a 4-atom Ni cluster on monolayer 1T-PtSe2, unreacted with the surface / HSE06+D3(BJ)//r²SCAN+rVV10 (remark: the same calculation in r2SCAN+rVV10 missed its lab check; rests on an intact structure that is metastable against reacting with the surface; the program warned about an electronic state) / energy of the heaped or upright form less the flat-lying form -0.70 eV
a 2-atom Zn cluster on bare ZrN(100), unreacted with the surface / r²SCAN+rVV10 (remark: this method missed its lab check; the program warned about an electronic state; the heaped form may be barely stable, or a saddle) / energy of the heaped or upright form less the flat-lying form 1.37 eV
2-atom Sb nanocluster on a single-layer 1T-HfS2 nanosheet, without surface reaction / r²SCAN+rVV10 (remark: this method missed its lab check) / energy of the heaped or upright form less the flat-lying form 0.08 eV
a 2-atom Ni cluster on TiN(111), with a full layer of F in the places of the next N, unreacted with the surface / RPBE (remark: the same calculation in r2SCAN+rVV10 missed its lab check; rests on an intact structure that is metastable against reacting with the surface; the flat form may be barely stable, or a saddle; an idealized termination) / energy of the heaped or upright form less the flat-lying form -0.10 eV
4-atom manganese nucleus on the clean GaAs(110) surface, without surface reaction / r²SCAN+rVV10 (remark: this method missed its lab check; an atom lies within the surface; may include a change of the surface itself; rests on an intact structure that is metastable against reacting with the surface; its magnetic state differs between methods; the flat form isn't level) / energy of the heaped or upright form less the flat-lying form -0.11 eV
4-atom rhenium nucleus on the clean NiAl(110) surface, without surface reaction / RPBE (remark: the same calculation in r2SCAN+rVV10 missed its lab check) / energy of the heaped or upright form less the flat-lying form 1.42 eV
supported Re_4 cluster on a single layer of MoS2, without surface reaction / HSE06+D3(BJ)//r²SCAN+rVV10 (remark: the same calculation in r2SCAN+rVV10 missed its lab check; rests on an intact structure that is metastable against reacting with the surface) / energy of the heaped or upright form less the flat-lying form -1.58 eV
4-atom zinc nucleus on the clean RuO2(110) surface, without surface reaction / GGA-PBEsol (remark: the same calculation in r2SCAN+rVV10 missed its lab check; the slab's magnetism may be an artefact) / energy of the heaped or upright form less the flat-lying form 1.20 eV
Bi_3 cluster on Mo(110) with a 1/2 ML (2×1) O overlayer in threefold hollows, without surface reaction / RPBE (remark: the same calculation in r2SCAN+rVV10 missed its lab check) / energy of the heaped or upright form less the flat-lying form 1.29 eV
iron cluster containing 4 atoms, supported on titanium(0001), without surface reaction / r²SCAN+rVV10 (remark: this method missed its lab check; the slab's magnetism may be an artefact; its magnetic state differs between methods) / energy of the heaped or upright form less the flat-lying form 1.42 eV
cluster of 4 cobalt atoms on hydroxylated monoclinic HfO2(-111) with terminal and bridging OH densities of 2.3 and 2.3 per nm², without surface reaction / r²SCAN+rVV10 (remark: this method missed its lab check) / energy of the heaped or upright form less the flat-lying form 0.32 eV
Au_2 cluster supported on bare rutile TiO2(110), without surface reaction / r²SCAN+rVV10 (remark: this method missed its lab check; depends on the slab's thickness) / energy of the heaped or upright form less the flat-lying form 0.82 eV